Relaxed structures from a DFT study of these cases:
- cleavage on the (111) plane of TaN (Fm-3m); cut between atomic planes 1.27 Å apart, with Ta outermost on one side and N on the other
- the (111) surface of TaN (Fm-3m); cut between atomic planes 1.27 Å apart, with Ta outermost on one side and N on the other

They can include metastable forms, forms that only their symmetry keeps from distorting, and reference structures, such as a clean host or a free molecule. Many lattices were held, and may come from another functional. Learned potentials proposed many of the starting structures, and made any amorphous part.

A slab (7 N and 7 Ta atoms), relaxed in r2SCAN with the first 4 atoms held:
14
Lattice="3.1084 0 0 1.5542 2.6919 0 0 0 29" pbc="T T F"
Ta 0 0 12.595
N 3.108 1.795 13.864
Ta 1.554 0.897 15.133
N 0 0 16.402
N 3.108 1.795 6.51
Ta 1.554 0.897 7.4
N 0 0 8.748
Ta 3.108 1.795 10.043
N 1.554 0.897 11.347
Ta 3.108 1.795 17.695
N 1.554 0.897 19.009
Ta 0 0 20.301
N 3.108 1.795 21.526
Ta 1.554 0.897 22.696

A slab (7 N and 7 Ta atoms), relaxed in r2SCAN with the first 4 atoms held:
14
Lattice="3.1084 0 0 1.5542 2.6919 0 0 0 29" pbc="T T F"
Ta 3.108 0 12.595
N 3.108 1.794 13.864
Ta 1.554 0.897 15.133
N 3.108 0 16.402
N 3.074 0.008 6.215
Ta 3.04 1.807 7.054
N 1.545 0.9 8.543
Ta 3.102 1.796 9.885
N 1.551 0.898 11.231
Ta 3.102 1.794 17.767
N 3.1 0 19.132
Ta 3.102 1.794 20.619
N 1.547 0.896 21.79
Ta 4.654 2.691 22.9

A slab (28 N and 28 Ta atoms), relaxed in r2SCAN with the first 16 atoms held:
56
Lattice="6.2167 0 0 3.1084 5.3838 0 0 0 29" pbc="T T F"
Ta -0.001 0 12.595
Ta 3.108 0 12.595
Ta 1.554 2.692 12.595
Ta 4.662 2.692 12.595
N 3.108 1.794 13.864
N 6.216 1.794 13.864
N 4.662 4.486 13.864
N 7.77 4.486 13.864
Ta 1.554 0.897 15.133
Ta 4.662 0.897 15.133
Ta 3.108 3.589 15.133
Ta 6.216 3.589 15.133
N -0.001 0 16.402
N 3.108 0 16.402
N 1.554 2.692 16.402
N 4.662 2.692 16.402
N -0.001 0 6.214
N 3.108 0 6.214
N 1.554 2.692 6.214
N 4.662 2.692 6.214
Ta 3.108 1.794 7.053
Ta 6.216 1.794 7.053
Ta 4.662 4.486 7.053
Ta 7.77 4.486 7.053
N 1.554 0.897 8.54
N 4.662 0.897 8.54
N 3.108 3.589 8.54
N 6.216 3.589 8.54
Ta 3.108 1.794 9.883
Ta 6.216 1.794 9.883
Ta 4.662 4.486 9.883
Ta 7.77 4.486 9.883
N 1.554 0.897 11.23
N 4.662 0.897 11.23
N 3.108 3.589 11.23
N 6.216 3.589 11.23
Ta 3.108 1.794 17.77
Ta 6.216 1.794 17.77
Ta 4.662 4.486 17.77
Ta 7.77 4.486 17.77
N -0.001 0 19.135
N 3.108 0 19.135
N 1.554 2.692 19.135
N 4.662 2.692 19.135
Ta 3.108 1.794 20.623
Ta 6.216 1.794 20.623
Ta 4.662 4.486 20.623
Ta 7.77 4.486 20.623
N 1.554 0.897 21.795
N 4.662 0.897 21.795
N 3.108 3.589 21.795
N 6.216 3.589 21.795
Ta -0.001 0 22.905
Ta 3.108 0 22.905
Ta 1.554 2.692 22.905
Ta 4.662 2.692 22.905

A slab (28 N and 28 Ta atoms), relaxed in r2SCAN with the first 16 atoms held:
56
Lattice="6.2167 0 0 3.1084 5.3838 0 0 0 29" pbc="T T F"
Ta 0.001 0 12.595
Ta 3.109 0 12.595
Ta 1.555 2.692 12.595
Ta 4.663 2.692 12.595
N 3.109 1.795 13.864
N 6.217 1.795 13.864
N 4.663 4.487 13.864
N 7.771 4.487 13.864
Ta 1.555 0.897 15.133
Ta 4.663 0.897 15.133
Ta 3.109 3.589 15.133
Ta 6.217 3.589 15.133
N 0.001 0 16.402
N 3.109 0 16.402
N 1.555 2.692 16.402
N 4.663 2.692 16.402
N 1.555 2.69 6.211
N 4.663 2.69 6.211
N 3.109 5.379 6.209
N 6.217 5.379 6.209
Ta 4.663 4.483 7.047
Ta 7.771 4.483 7.047
Ta 3.109 1.789 7.052
Ta 6.217 1.789 7.052
N 1.555 0.893 8.539
N 4.663 0.893 8.539
N 3.109 3.588 8.539
N 6.217 3.588 8.539
Ta 3.109 1.792 9.878
Ta 6.217 1.792 9.878
Ta 4.663 4.485 9.88
Ta 7.771 4.485 9.88
N 1.555 0.898 11.228
N 4.663 0.898 11.228
N 3.109 3.587 11.229
N 6.217 3.587 11.229
Ta 3.109 1.794 17.766
Ta 6.217 1.794 17.766
Ta 4.663 4.492 17.771
Ta 7.771 4.492 17.771
N 4.663 2.705 19.121
N 7.771 2.705 19.121
N 3.109 5.38 19.134
N 6.217 5.38 19.134
Ta 3.109 1.897 20.602
Ta 6.217 1.897 20.602
Ta 4.663 4.417 20.623
Ta 7.771 4.417 20.623
N 1.555 0.954 21.715
N 4.663 0.954 21.715
Ta 3.109 0.042 22.876
Ta 6.217 0.042 22.876
Ta 4.663 2.787 23.051
Ta 7.771 2.787 23.051
N 3.109 3.729 23.887
N 6.217 3.729 23.887

A slab (28 N and 28 Ta atoms), relaxed in r2SCAN with the first 16 atoms held:
56
Lattice="6.2167 0 0 3.1084 5.3838 0 0 0 31.5" pbc="T T F"
N 3.109 1.794 13.864
N 6.217 1.794 13.864
N 4.663 4.486 13.864
N 7.771 4.486 13.864
Ta 1.555 0.896 15.133
Ta 4.663 0.896 15.133
Ta 3.109 3.588 15.133
Ta 6.217 3.588 15.133
N 1.555 2.691 16.402
N 4.663 2.691 16.402
N 3.109 5.383 16.402
N 6.217 5.383 16.402
Ta 3.109 1.794 17.671
Ta 6.217 1.794 17.671
Ta 4.663 4.486 17.671
Ta 7.771 4.486 17.671
N 7.881 4.549 6.606
N 4.822 2.783 6.688
Ta 4.807 0.984 7.627
Ta 3.256 3.669 7.627
Ta 6.375 3.679 7.657
N 0.181 0.103 8.668
N 3.282 0.038 8.802
N 1.676 2.822 8.802
Ta 3.312 1.911 9.861
Ta 6.264 1.872 9.934
Ta 4.754 4.487 9.934
Ta 8.013 4.625 10.059
N 1.746 1.007 11.125
N 6.412 3.701 11.23
N 4.685 0.949 11.397
N 3.165 3.581 11.397
Ta 0.219 0.125 12.483
Ta 4.856 2.802 12.461
Ta 3.023 0.024 12.581
Ta 1.533 2.605 12.581
N 6.068 3.502 18.945
N 1.516 0.874 19.019
N 4.76 0.967 18.961
N 3.219 3.637 18.961
Ta 7.765 2.833 20.077
Ta 6.337 5.307 20.077
Ta 4.592 2.65 20.419
Ta 9.295 5.365 20.392
N 2.923 1.686 21.368
N 6.285 1.927 21.467
N 4.812 4.477 21.467
N 7.616 4.396 21.577
Ta 4.668 0.91 22.61
Ta 3.123 3.586 22.61
Ta 1.548 0.892 22.679
Ta 6.209 3.584 23.117
N 4.682 2.702 24.04
N 7.747 2.693 24.021
N 6.206 5.361 24.021
Ta 3.116 1.798 24.766

A slab (14 N and 14 Ta atoms), relaxed in r2SCAN with the first 8 atoms held:
28
Lattice="3.1084 0 0 0 5.3838 0 0 0 29" pbc="T T F"
Ta 3.108 0 12.595
Ta 1.554 2.692 12.595
N 3.108 1.794 13.864
N 1.554 4.486 13.864
Ta 1.554 0.897 15.133
Ta 3.108 3.589 15.133
N 3.108 0 16.402
N 1.554 2.692 16.402
N 3.108 0.006 6.223
N 1.554 2.698 6.223
Ta 3.108 1.809 7.061
Ta 1.554 4.501 7.061
N 1.554 0.897 8.547
N 3.108 3.589 8.547
Ta 3.108 1.796 9.888
Ta 1.554 4.488 9.888
N 1.554 0.893 11.235
N 3.108 3.585 11.235
Ta 3.108 1.792 17.767
Ta 1.554 4.484 17.767
N 1.554 2.691 19.13
N 3.108 5.383 19.13
Ta 3.108 1.797 20.615
Ta 1.554 4.489 20.615
N 1.554 0.898 21.789
N 3.108 3.59 21.789
Ta 3.108 0.001 22.895
Ta 1.554 2.693 22.895

A slab (14 N and 14 Ta atoms), relaxed in r2SCAN with the first 8 atoms held:
28
Lattice="3.1084 0 0 0 5.3838 0 0 0 29" pbc="T T F"
Ta 0 0 12.595
Ta 1.555 2.692 12.595
N 0 1.795 13.864
N 1.555 4.487 13.864
Ta 1.555 0.897 15.133
Ta 0 3.589 15.133
N 0 0 16.402
N 1.555 2.692 16.402
N 0 3.581 6.001
N 1.555 0.965 6.097
Ta 0 0.039 6.884
Ta 1.555 2.817 6.881
N 0 1.784 8.397
N 1.555 4.506 8.409
Ta 1.555 2.682 9.739
Ta 0 5.38 9.745
N 0 1.793 11.14
N 1.555 4.483 11.151
Ta 0 1.795 17.74
Ta 1.555 4.509 17.778
N 1.555 2.692 19.095
N 0 0.043 19.183
Ta 0 1.836 20.568
Ta 1.555 4.472 20.618
N 1.555 2.655 21.797
Ta 0 3.609 22.954
Ta 1.555 0.883 23.103
N 0 5.309 23.917
